First-principles data

crystal, symmetry, functional, electronic density of states near the Fermi level (within about 0.2 eV) [states/eV per atom]
Cr2N, I4_1/amd, HISS, 0.569
hcp Ta, P6_3/mmc, DFT (r2SCAN), 1.252